First-principles data

According to HISS, the (001) surface plane of orthorhombic SnO$_2$ (Pnma) (5.6 Å film) has a calculated lowest direct bandgap of 3.917 eV. As measured, bulk SnO2 (rutile, P42/mnm) has a band gap of 3.59 eV.
According to PBE0@PBE, the (100) surface of K2HOBr (P21/m) (12.6 Å film) has an electron affinity χ of 0.56 eV.
According to DFT (LDA), Cu substituting for Zn (6-fold site) in Zn2TiO4 (P4322) (1 in 8) (remark: doubtful: it includes the strain energy of another functional's geometry) has an energy of substitution of 2.43 eV.
At the DFT (r2SCAN) level, an iodine substitutional on selenium (I$_\text{Se}$) (site 3 of 3) in monoclinic La$_6$GeSe$_5$ (C2/m) (1 in 15) shows an energy of substitution of 2.01 eV.